Crystal & Space group & Functional & Result \\
\hline
AlCo$_{5}$O$_{8}$ & R$\bar{3}$m & r2SCAN+U & cobalt phonon band centre 302 cm^-1; aluminum phonon band centre 428 cm^-1; oxygen phonon band centre 528 cm^-1 \\
LaTaON$_{2}$ (lanthanum tantalum oxynitride) & Pmc2$_{1}$ & r²SCAN & lanthanum phonon band centre 119 cm^-1; tantalum phonon band centre 170 cm^-1; oxygen phonon band centre 408 cm^-1; nitrogen phonon band centre 468 cm^-1 \\
olivine lithium iron phosphate & - & r2SCAN+U & lithium phonon band centre 321 cm^-1; iron phonon band centre 202 cm^-1; phosphorus phonon band centre 640 cm^-1; oxygen phonon band centre 506 cm^-1 \\
Cs$_{2}$ZrO$_{3}$ (cesium zirconate) & Cmcm & r²SCAN & cesium phonon band centre 68 cm^-1; zirconium phonon band centre 236 cm^-1; oxygen phonon band centre 356 cm^-1 \\
VCaTeO$_{6}$ & P$\bar{3}$1c & r²SCAN & calcium phonon band centre 191 cm^-1; vanadium phonon band centre 316 cm^-1; tellurium phonon band centre 239 cm^-1; oxygen phonon band centre 454 cm^-1 \\
monoclinic fergusonite lutetium niobate & - & r²SCAN & lutetium phonon band centre 129 cm^-1; niobium phonon band centre 265 cm^-1; oxygen phonon band centre 448 cm^-1 \\
ZnMoO4 & P21/c & r²SCAN & zinc phonon band centre 176 cm^-1; molybdenum phonon band centre 293 cm^-1; oxygen phonon band centre 438 cm^-1 \\
HgAg$_{2}$SiSeS$_{3}$ & Cm & r²SCAN & silver phonon band centre 67 cm^-1; mercury phonon band centre 53 cm^-1; silicon phonon band centre 367 cm^-1; selenium phonon band centre 149 cm^-1; sulfur phonon band centre 253 cm^-1 \\
LaAlGe & I41md & r²SCAN & lanthanum phonon band centre 111 cm^-1; aluminum phonon band centre 255 cm^-1; germanium phonon band centre 151 cm^-1 \\
PdIn6Ga2O8 & Fm-3m & r²SCAN & palladium phonon band centre 210 cm^-1; indium phonon band centre 146 cm^-1; gallium phonon band centre 234 cm^-1; oxygen phonon band centre 409 cm^-1 \\
In$_{2}$BaSe$_{4}$ & I422 & r2SCAN+rVV10 & barium phonon band centre 77 cm^-1; indium phonon band centre 126 cm^-1; selenium phonon band centre 132 cm^-1 \\
Y2P4O13 & C2221 & r²SCAN & yttrium phonon band centre 189 cm^-1; phosphorus phonon band centre 651 cm^-1; oxygen phonon band centre 519 cm^-1 \\